Calculated properties

crystal, case, method, remark, 298 K enthalpy referenced to the isolated reactants [kJ/mol]
the product complex of the gas-phase abstraction Rh(MeCp)(chd) + F → Rh(cyclo[CH2CHCHCHCHCH])(MeCp) + HF, "doublet; chd: 1,3-cyclohexadiene", r2SCAN-D4//ωB97X-D3(BJ), not checked against measurements, -256.0
reactant complex of the gas-phase reaction RuCp2 + Si(OH)(OSiH3)3 → RuCp(OH) + Si(OSiH3)3(cyclo[CHCHCHCHCH]), singlet; second reactant: a molecular model of a lone silanol; surface modeled: silica, PW6B95-D3(BJ)//ωB97X-D3(BJ), not checked against measurements, -44.4
entrance-channel complex of the gas-phase RhCl(CO)₂ + HF → RhHClF(CO)₂ oxidative addition, singlet state, ωB97M-V//ωB97X-D3(BJ), not checked against measurements, -77.3
product complex of the gas-phase protolysis Ru(MeCp)2 + HCl → Ru(MeCp)Cl + MeCpH, singlet; MeCpH: 1-methylcyclopentadiene, PBE0-D3(BJ)//ωB97X-D3(BJ), not checked against measurements, 37.8
reactant complex of the protolysis reaction WO₂Cl₂ + (CH₃)₂NNH₂ → WO₂(CH₃N(CH₃)NH)Cl + HCl in the gas phase, singlet state, PW6B95-D3(BJ)//ωB97X-D3(BJ), not checked against measurements, -96.2
the reactant complex of the gas-phase ligand exchange ScHCl2 + SiH4 → ScH2Cl + SiH3Cl, singlet, PW6B95-D3(BJ)//ωB97X-D3(BJ), not checked against measurements, -38.1
WH₂(CH₃)₄···AlH₂(CH₃) product complex formed by gas-phase ligand exchange between WH(CH₃)₅ and AlH₃, singlet state, ωB97M-V//ωB97X-D3(BJ), not checked against measurements, -208.2
product complex of the gas-phase abstraction Cu(acac)2 + O → Cu(CH3C(O)CHC(CH2)O)(acac) + OH, quartet; acac: acetylacetonate, PBE0-D3(BJ)//ωB97X-D3(BJ), not checked against measurements, -77.6
product complex of the gas-phase ligand exchange Cu(dmap)2 + Al(CH3)3 → Cu(dmap)(CH3) + Al(dmap)(CH3)2, doublet; dmap: 1-dimethylamino-2-propoxide, ωB97M-V//ωB97X-D3(BJ), not checked against measurements, -236.3
the reactant complex of the gas-phase ligand exchange GeCl3CH3 + Al(CH3)3 → GeCl2(CH3)2 + Al(CH3)2Cl, singlet, PW6B95-D3(BJ)//ωB97X-D3(BJ), not checked against measurements, -29.5
InH₃···BH₂CH₃ product complex formed by gas-phase ligand exchange between InH₂(CH₃) and BH₃, singlet state, PBE0-D3(BJ)//ωB97X-D3(BJ), not checked against measurements, -154.5
the product complex of the gas-phase protolysis Ti(N(CH3)2)3Cp + HCOOH → Ti(N(CH3)2)2(HCOO)Cp + HN(CH3)2, singlet, PW6B95-D3(BJ)//ωB97X-D3(BJ), not checked against measurements, -102.3
product complex of the gas-phase ligand exchange Zr(N(CH3)2)4 + AlH3 → ZrH(N(CH3)2)3 + AlH2(N(CH3)2), singlet state, PW6B95-D3(BJ)//ωB97X-D3(BJ), not checked against measurements, -176.4
initial complex formed between Ta(CH₃)Cl₂F₂ and HF in the gas phase before protolytic cleavage to TaCl₂F₃ and CH₄, singlet state, PW6B95-D3(BJ)//ωB97X-D3(BJ), not checked against measurements, -16.1
intermediate of the gas-phase ligand exchange Hf(N(CH3)2)3Cp + BH3 → HfH(N(CH3)2)2Cp + BH2N(CH3)2, "singlet state, after bond formation but before bond cleavage", PW6B95-D3(BJ)//ωB97X-D3(BJ), not checked against measurements, -201.2
initial complex formed between Sn(CH₃)₃(OH) and H₂O in the gas phase before protolytic cleavage to Sn(CH₃)₂(OH)₂ and CH₄, singlet state, r2SCAN-D4//ωB97X-D3(BJ), not checked against measurements, -31.1
product-side complex along the gas-phase abstraction path from MoI₄ + SiCl₃ to MoI₃ + SiCl₃I, total spin 3/2, PBE0-D3(BJ)//ωB97X-D3(BJ), not checked against measurements, -104.5
reactant complex of the gas-phase ligand exchange Rh(EtCp)(CO)2 + AlH3 → RhH(CO)2 + AlH2(EtCp), singlet state, PW6B95-D3(BJ)//ωB97X-D3(BJ), not checked against measurements, -74.2
reactant adduct in the vapor-phase ligand-exchange step Ti(CH₃)Cl₃ + AlCl₃ → TiCl₄ + Al(CH₃)Cl₂, singlet state, PW6B95-D3(BJ)//ωB97X-D3(BJ), not checked against measurements, -77.4
the reactant complex of the gas-phase abstraction Co(EtCp)2 + OH → Co(cyclo[C(CHCH3)CHCHCHCH])(EtCp) + H2O, triplet, PW6B95-D3(BJ)//ωB97X-D3(BJ), not checked against measurements, -120.7
pre-reaction adduct of the vapor-phase abstraction Al(N(CH₃)₂)3 + CH₃ → Al(CH₃NCH₂)(N(CH₃)₂)2 + CH₄, multiplicity = 2, PW6B95-D3(BJ)//ωB97X-D3(BJ), not checked against measurements, -103.8